DFT results

HISS run on O vacancy near the interface of monoclinic HfO₂ with its (001) face on amorphous SiO₂, interface 1, 0.2 Å deep in the monoclinic HfO₂ (remark: one site in one model; the same calculation in HSE06 missed its lab check) finished: height of the 0/-1 charge-state transition level above the valence band maximum of monoclinic HfO₂ = 6.02 eV, height of the -1/-2 charge-state transition level above the valence band maximum of monoclinic HfO₂ = 6.29 eV